Computed values

r2SCAN+rVV10 predicts that the reaction aniline → C6H6N* + H* (by C-H scission, on the surface's metal atoms) on O-precovered Mo(110) (θ = 0.5 ML, threefold hollows, 2×1 structure) (1.12 nm² cell) (remark: this method missed its lab check on barriers) has an ETS − EIS, with the adsorbed state as initial state (IS) of 1.24 eV and an ETS relative to the separated reactants of -0.14 eV.

r2SCAN+rVV10 gives CH2 on S's site in free-standing monolayer 2H-WS2 (remark: a lower bound, as the guest's own compounds aren't counted; not checked against measurements) a formation energy of the neutral defect under W-rich conditions, with C from graphite and H from H2 gas of 0.81 eV and a formation energy of the neutral defect under S-rich conditions, with C from graphite and H from H2 gas of 2.08 eV.

ωB97M-V//ωB97X-D3(BJ) gives gaseous CF3CCF2 (remark: not checked against measurements) an AIE (cation rearranges) of 7.62 eV.

LAK on r2SCAN geometries gives an O atom (bonded to 4 In; 3.09 Å from the defect) at interstitial H (charge +1; as a hydroxyl; nearest metals Zn at 2.2 Å, Ga at 2.5 Å, In at 2.7 Å, In at 2.7 Å and In at 2.7 Å) in In-Ga-Zn oxide (amorphous, 5:1:3 metal atomic ratio) (remark: such values missed their lab check; a learned potential made the glass; the structure isn't a minimum in HSE06; the sign means little, as η is near 1) a nuclear quadrupole coupling constant C_Q of ¹⁷O of 2.19 MHz.

RPBE//rev-vdW-DF2 gives SiN_ads → N_ads + Si_ads on the (10-15) surface of ruthenium an Ea from the adsorbed reactant of 0.76 eV.

HSE06 predicts that a substitutional Au atom next to a F interstitial defect (Au_Si–F_i) in diamond cubic Si in Fd-3m, No. 227 (charge +1, spin 1/2, about Cs symmetry, nucleus: Au with 6 Si at 2.44 to 2.91 Å and 1 F at 2.57 Å, part of the defect, 2.46 Å from the atom with the most spin) (remark: transition-metal guests' couplings missed their lab check) has an isotropic part of the ¹⁹⁷Au hyperfine tensor of -71.8 MHz and a ¹⁹⁷Au anisotropic hyperfine coupling b (A∥ = a + 2b) of 14.8 MHz.

r2SCAN+rVV10 gives the reaction O-H* + Hf(NEtMe)4 → O-Hf(NEtMe)3* + HNEtMe (first ligand exchange) on hydroxylated α-Al2O3(0001), with 15.3 bridging OH per nm² (1.37 nm² cell) (remark: other bonds change too) a product-state bond length of the newly formed Hf–O bond of 2.02 Å.

LAK on r2SCAN geometries predicts that a Ga atom (bonded to 5 O; 3.96 Å from the defect) at an O vacancy holding one H (charge -1; as H on metal; the missing O was bonded to 1 In, 1 Ga and 2 Zn; nearest metals Ga at 1.7 Å, Zn at 1.9 Å, In at 2.4 Å, Zn at 2.5 Å and Ga at 3.5 Å) in a-InGaZnO4 cooled at a rate of 3 × 10¹² K/s (remark: such values missed their lab check; a learned potential made the glass; it may ionize in a larger cell; metals trap two of the electrons, and in HSE06 such forms are almost never as stable as charge +1) has a ⁷¹Ga C_Q of 15.7 MHz.